formula; symmetry; system; functional; result
AlIn3O4F4; P3m1; -; SevenNet-0 (machine-learned potential); bulk modulus 108 GPa
MnRh2Al3; P4/mmm; -; LDA; magnetic moment per atom 0.34 μ_B/atom
Ba6Se3TeS2; C2/m; -3% biaxial strain in the (001) plane; r2SCAN+D4; atomic volume 34.9 Å³ per atom
CaLaAuGa; F-43m; -; vdW-DF-C09; lowest Γ-point phonon frequency excluding acoustic modes (imaginary reported as negative) 74.11 1/cm